cubic BN | rev-vdW-DF2 | bulk modulus: 378 GPa [expt.: bulk modulus = 400 GPa (cubic)]
Rb2TaNbO6 (Fm-3m) | MACE-MPA-0 (machine-learned potential) | bulk modulus: 169 GPa
Cs (Im3̄m) | LDA | bulk modulus: 2 GPa [expt.: bulk modulus = 2 GPa (measurement temperature between 1 and 300 K)]
GaP (R3̄m) | PBE | bulk modulus: 65 GPa [expt.: GaP (zincblende, F-43m): bulk modulus = 88.7 GPa]
kyanite (Al2SiO5) (P-1) | rigid-ion Morse (force field) | bulk modulus: 206 GPa [expt.: bulk modulus = 193 GPa (kyanite, isothermal, K' fixed at 4)]
MoSn₃S₈ (R3̄m) | MACE-MPA-0 (machine-learned potential) | bulk modulus: 34 GPa
fluorite-type AuIn₂ | PBE | bulk modulus: 55 GPa
cubic SrNbO₃, at the lattice parameters of BaNbO₃ | PBEsol | bulk modulus: 154 GPa
TaNbCN (P3m1) | PET-OMat-S (machine-learned potential) | bulk modulus: 281 GPa
ScBi₂GaO₆ (R3) | PET-OMat-S (machine-learned potential) | bulk modulus: 101 GPa
ordered ZnS₀.₅Se₀.₅ (P4/mmm) | PET-OMAD-S (machine-learned potential) | bulk modulus: 86 GPa
PdNi3SiGe3 (Pm) | SevenNet-0 (machine-learned potential) | bulk modulus: 139 GPa